First-principles data

When LiInO2 (lithium indium oxide) (space group R-3m, no. 166) is calculated with DFT-PBE (remark: without LO-TO splitting), the top zone-centre optical mode is 472 1/cm.
When intermetallic NbW3 (space group P2/m, no. 10) is calculated with PET-OMAD-S (machine-learned potential), the Voigt–Reuss–Hill shear modulus is 97.63 GPa, the E_Hill is 260.1 GPa, the Poisson's ratio (Voigt–Reuss–Hill average) is 0.332, the polycrystalline longitudinal elastic wave velocity v_l is 4.833 km s⁻¹, the transverse sound velocity v_t of the polycrystalline aggregate is 2.424 km s⁻¹ and the Debye temperature from elastic constants is 320.5 K.